Calculated properties

bare Si(100), with buckled dimers (p(2×2)), F atom (bonded to Ta, and to Si of the surface) of intact adsorbed TaF5, coverage 0.85 per nm² by r2SCAN ΔSCF on r2SCAN+rVV10 geometries (remark: not checked against measurements; partly dissociated, with a bond stretched by over 18%) -> core-level F 1s binding-energy shift (relative to F bonded to Ta in gaseous TaF5, a mean over 5 such atoms) -1.81 eV, initial-state part of the F 1s shift (relative to F bonded to Ta in gaseous TaF5, a mean over 5 such atoms) 0.35 eV, final-state (screening) part of the F 1s shift (relative to F bonded to Ta in gaseous TaF5, a mean over 5 such atoms) -2.16 eV
Si vacancy with added 2 H near the interface of nitrided SiO2 on 4H-SiC(11-20), site 2.2 Å into 4H-SiC from slab interface 1 by HISS (remark: one site in one model; a broken-symmetry spin state; not checked against measurements) -> binding energy (positive if bound) relative to 2 free H atoms (charge -1 before and after) 8.77 eV
amorphous Ga2O3, H atom (of a hydroxyl; nearest O at 1.011 and 1.47 Å; its O has Ga at 1.99 Å (which has 5 O), Ga at 2.04 Å (5 O), Ga at 2.04 Å (5 O)) at interstitial H (charge -1; as a hydroxyl; nearest metals Ga at 2.4 Å, Ga at 2.5 Å, Ga at 2.6 Å, Ga at 2.6 Å and Ga at 2.9 Å) by HSE06 on r2SCAN geometries (remark: such values missed their lab check, which had only other elements; a learned potential made the glass; metals trap two of the electrons; includes a lasting rearrangement of the glass) -> quadrupole coupling C_Q of ²H 0.163 MHz, field-gradient asymmetry η 0.09
diffusion of palladium in bulk copper by DFT-r2SCAN (remark: this method missed its lab check) -> migration barrier of the pair of substitutional Pd and a vacancy on Cu sites 0.95 eV
gaseous CHClI, name: chloroiodomethyl radical by binary-encounter-Bethe (BEB) theory on G0W0 levels//ωB97X-D3(BJ) (remark: not checked against measurements) -> total electron-impact ionization cross section at 70 eV 11.2 Å², total electron-impact ionization cross section at 100 eV 10.5 Å², total electron-impact ionization cross section at 200 eV 7.84 Å², total electron-impact ionization cross section at 500 eV 4.40 Å², total electron-impact ionization cross section at 1000 eV 2.61 Å²
luzonite Ga3AlAs4 (space group P-43m), Ta on Ga's site, an ordered alloy by DFT-HSE06 -> lowest stable charge 0.00 e
amorphous phase of In-Ga-Zn-O with 1:3:6 cation stoichiometry, Ga atom (with a share of the trapped electrons; neighbours O at 1.84, 1.85 and 1.86 Å; nearest metal Ga at 2.43 Å; 1.61 Å from the defect) at an O vacancy (charge 0; the missing O was bonded to 2 Ga and 1 Zn; nearest metals Ga at 1.5 Å, Ga at 1.6 Å, Zn at 2.4 Å, Ga at 3.3 Å and Zn at 3.5 Å) by DFT-r2SCAN (remark: a learned potential made the glass) -> gain of s electrons in the atom's sphere (relative to the same atom without the defect) 0.07
a-InGaZnO₄ at a low density of 5.24 g/cm³, O atom (neighbours Ga at 1.83 Å (which has 4 O), Ga at 1.83 Å (4 O), In at 2.28 Å (6 O)), quenched structure 7, no defects, broadening of 1 eV, energy axis shifted so the ZnO peak matches experiment by LAK with a full core hole on r2SCAN geometries (remark: such values missed their lab check; a learned potential made the glass) -> onset of the O K-edge absorption (where the cross-section reaches 0.25 Mb) 532.00 eV, centroid of the O K-edge absorption (over 528 to 548 eV) 538.76 eV, peak energy of the O K-edge absorption (1st of 3 peaks) 534.6 eV, peak energy of the O K-edge absorption (2nd of 3 peaks) 538.8 eV, peak energy of the O K-edge absorption (3rd of 3 peaks) 543.1 eV
amorphous phase of In-Ga-Zn-O with 2:1:1 cation stoichiometry, O atom (bonded to 3 In; 2.65 Å from the defect) at an O vacancy holding one H (charge -1; as H on metal; the missing O was bonded to 1 In, 2 Ga and 1 Zn; nearest metals Ga at 1.6 Å, Ga at 1.6 Å, Zn at 2.1 Å, In at 2.1 Å and In at 3.7 Å) by HSE06 on r2SCAN geometries (remark: such values missed their lab check; a learned potential made the glass; it may ionize in a larger cell; metals trap two of the electrons, and in HSE06 such forms are almost never as stable as charge +1) -> quadrupole coupling C_Q of ¹⁷O -3.17 MHz
corundum (alumina), substitutional Ru on the Al site, charge +2, spin 3/2, about C3 symmetry, nucleus: O with 3 Al at 1.91 to 2.08 Å and 1 Ru at 1.96 Å, 1.96 Å from the atom with the most spin, mean of 3 alike by r2SCAN on HSE06 geometries -> quadrupole coupling eQVzz/h of ¹⁷O -3.35 MHz, net spin on the atom (in its Voronoi cell) 0.077 electrons
baddeleyite (zirconia), substitutional Pt on the Zr site, spin state with total moment 1 μB for defect charge -1 and 0 μB for defect charge -2, metastable form of the defect at charge -2 by DD-r2SCAN (remark: one charge is never the lowest (negative U); such barriers missed their lab check, and real ones can be far lower) -> classical capture barrier from the configuration-coordinate curves (electron capture at charge -1) 0.10 eV, Marcus capture barrier (electron capture at charge -1) 0.06 eV
Al3 Ru2 (space group No. 139), V_Ru–Ar complex, argon with 9 Al and 5 Ru in its coordination shell by r2SCAN+rVV10 on rescaled r2SCAN geometries (remark: not checked against measurements; the small cell strains the interstitial, raising its energy) -> binding energy of interstitial Ar to the vacancy (positive if they attract, without zero-point energy) 5.04 eV, binding energy of interstitial Ar to the vacancy (positive if they attract, with zero-point energy from r2SCAN) 5.06 eV